Simulation summary

At the HSE06 ΔSCF on r²SCAN+rVV10 geometries level, a surface Hf atom (bonded to 7 O, and to O of the adsorbate; 1.5 Å below the adsorbate-free surface's top heavy atom) beside reacted H2O2 (split into HO2 (on Hf) and H (on O)) on pristine monoclinic HfO2(-111) (coverage 0.76 per nm²) (remark: its lab check passed, but had no case like this; other products may be lower; less sure for a transition metal in a compound) shows a binding energy offset of the hafnium 4f7/2 photoemission peak from the substrate's own peak of 0.18 eV.

At the PBEsol ΔSCF on r²SCAN+rVV10 geometries level, a Hf atom (bonded to 4 Br, and to N of the surface) of intact adsorbed HfBr4 on β-Si3N4(0001) with 6.0 NH2 and 6.0 NH per nm² (coverage 0.67 per nm²) (remark: not checked against measurements; less sure, as electrons probably drifted into a level that the hole pulls down; less sure for a transition metal in a compound) shows a Hf 4f7/2 XPS peak shift in binding energy, referenced to Hf with 4 bonded Br neighbours in HfBr4 vapour of -2.59 eV.